Simulation summary

At the DFT (PBEsol) level, the band of the O-H stretch of weakly hydrogen-bonded OH bonded to Si (the lower in wavenumber of 2 such; 2 modes per cell) at the reacting site before the step O-H* + HfCp2Me2 → O-Hf(C5H5)2Me* + CH4 on hydroxylated α-cristobalite SiO₂(101) (single silanols, 4.9 OH/nm²) (1.6 nm² per periodic cell) (remark: not checked against measurements; rough, from few k-points) shows an infrared intensity (per cell, summed over both in-plane directions) of 1100 km/mol.
At the r2SCAN ΔSCF on r2SCAN+rVV10 geometries level, a C atom (in C2H5Zn; bonded to 3 H and C) of the adsorbed product of the step O-H* + ZnEt2 → O-ZnEt* + C2H6 on GaAs(110) with one OH adsorbed at each top-layer Ga site and one H at each top-layer As site (0.74 nm⁻² coverage) (remark: its lab check passed, but had no case like this; the surface is metastable, as it has a lower form; the product may have lower forms) shows a core-level C 1s binding energy (from the vacuum level of the adsorbate-free surface, calibrated to one measured line) of 289.24 eV.
At the r2SCAN meta-GGA level, InSb (F-43m) with Ge on 6.25% of the Sb sites (9.0×10²⁰ cm⁻³) (periodic array of neutral dopants, at the undoped r2SCAN+rVV10 lattice) (remark: the same calculation in HSE06 missed its lab check) shows a change from spin-orbit coupling in the optical effective mass (undoped host with as many holes in rigid bands) of 28 %.
According to LAK on r2SCAN geometries, an O atom (neighbours Zn at 1.91 Å (which has 4 O), Zn at 1.93 Å (4 O), In at 2.15 Å (5 O); 3.14 Å from the defect) at an O vacancy (charge +2; the missing O was bonded to 1 In and 3 Zn; nearest metals Zn at 2.5 Å, In at 2.8 Å, Zn at 2.9 Å, Zn at 3.0 Å and Zn at 3.1 Å) in indium zinc oxide (amorphous, 1 In per 2 Zn) (remark: such values missed their lab check; a learned potential made the glass) has a quadrupole coupling C_Q of ¹⁷O of 4.95 MHz and a field-gradient asymmetry η of 0.56.
At the binary-encounter-Bethe (BEB) theory on G0W0 levels//ωB97X-D3(BJ) level, gaseous Ir(CO)2(NO) (name: dicarbonyl(nitrosyl)iridium) (remark: not checked against measurements) shows a peak total electron-impact ionization cross section of 15.8 Å² and an electron energy at the peak of the ionization cross section of 84 eV.
At the r2SCAN molecular dynamics level, a recoil event initiated on the phosphorus sublattice of gallium phosphide GaP (space group F4̄3m, No. 216) (primary knock-on atom with 4 bonds to gallium, 0 K simulation cell of 144 atoms, launched roughly 3° off [111] and 68° from head-on toward a bonded neighbor, launch line passing 2.0 Å from the gallium atom 4.0 Å ahead) (remark: not checked against measurements) shows a threshold displacement energy (for any lasting damage) of 11.4 eV and a threshold displacement energy (for a Frenkel pair, not necessarily of the struck atom) of 13.7 eV.
At the DD-RSH-CAM level, an Asᵢ center in ZrSiO₄ (space group I4₁/amd, No. 141) (remark: a lower state may be missing; this method missed its lab check) shows a transition level above valence band (+3/+1) of 5.00 eV, a transition level below conduction band (+3/+1) of 2.99 eV, a transition level above valence band (+1/-1) of 5.05 eV, a transition level below conduction band (+1/-1) of 2.95 eV, a transition level above valence band (-1/-3) of 6.24 eV and a transition level below conduction band (-1/-3) of 1.76 eV.
At the rev-vdW-DF2 level, the reaction H2* → 2 H* on Al/Sc-terminated Al3Sc(111) precovered with 16.4 Al per nm² (slab cell with a surface area of 1.16 nm²) (remark: this method missed its lab check on clean surfaces' barriers) shows an activation barrier from the adsorbed reactant of 0.83 eV and an energy of the transition state relative to the gas-phase reactant of 0.77 eV.